DFT results

Mn3FeSi4 (space group R3) (+2% uniaxial strain along [0001]) was studied in PBE, where its average strain perpendicular to the loading direction equals -0.442 %.
h-BN (space group P63/mmc) (-0.75% uniaxial strain along [0001]) was studied in rev-vdW-DF2, where its average strain perpendicular to the loading direction equals -0.002 %.
hexagonal CsMgCl3 (space group P63/mmc) (-0.75% uniaxial strain along [0001]) was studied in PBE, where its average strain perpendicular to the loading direction equals 0.093 %.
HfZr2TiO8 (space group I-42m) (+0.5% uniaxial strain along [110]) was studied in r2SCAN, where its average strain perpendicular to the loading direction equals -0.267 %.
Zn3MgO4 (space group P3m1, No. 156) (+3% uniaxial strain along [0001]) was studied in PBEsol, where its average strain perpendicular to the loading direction equals -0.931 %.
Within PBE, Ta5Ge3 (space group I4/mcm, No. 140) (-0.5% uniaxial strain along [110]) is found to have an average strain perpendicular to the loading direction of 0.144 %.
Within PBE, GeSi6C6Sn (space group R3m, No. 160) (+1% uniaxial strain along [11-20]) is found to have an average strain perpendicular to the loading direction of -0.217 %.
RuCo2NiSi8 (space group R3m) (-4.5% uniaxial strain along [11-20]) was studied in r2SCAN, where its average strain perpendicular to the loading direction equals 1.742 %.
Ge3Si (space group P-6m2, No. 187) (+2% uniaxial strain along [0001]) was studied in r2SCAN, where its average strain perpendicular to the loading direction equals -0.205 %.
AlTa3C2 MAX phase (+2% uniaxial strain along [1-100]) was studied in PBE, where its average strain perpendicular to the loading direction equals -0.469 %.
Zn2SSe (space group R3m, No. 160) (+1.6% uniaxial strain along [0001]) was studied in PBEsol, where its average strain perpendicular to the loading direction equals -0.391 %.
Within PBEsol, Ba2H3NO6 (space group P-62m, No. 189) (+2% uniaxial strain along [0001]) is found to have an average strain perpendicular to the loading direction of -0.467 %.
AuCu2AsSe3S (space group Cm) (+3% uniaxial strain along [001]) was studied in PBE, where its average strain perpendicular to the loading direction equals -1.164 %.
Co7Mo3Nb3 (space group R3m, No. 160) (-2% uniaxial strain along [0001]) was studied in LDA, where its average strain perpendicular to the loading direction equals 0.534 %.
Ni6ScAsP3 (space group P-6m2, No. 187) (+2.4% uniaxial strain along [0001]) was studied in PBE, where its average strain perpendicular to the loading direction equals -0.693 %.
ZnCu2Ni (space group P4/mmm, No. 123) (+1.6% uniaxial strain along [110]) was studied in PBE, where its average strain perpendicular to the loading direction equals -0.473 %.